DFT results

rev-vdW-DF2 gives Ru(acac)3 adsorbed on Ru(10-15) precovered with 1.2 acac per nm² (1.69 nm² cell, acac: acetylacetonate) a shortest bond from adsorbate Ru to surface Ru of 2.60 angstrom, a shortest O–Ru bond length between adsorbate and surface of 1.98 angstrom, a shortest C–Ru bond length between adsorbate and surface of 2.20 angstrom, a longest intra-adsorbate C-C bond length of 1.52 angstrom, a d_max(Ru-O) within the adsorbate of 2.12 angstrom and a d_max(C-O) within the adsorbate of 1.39 angstrom.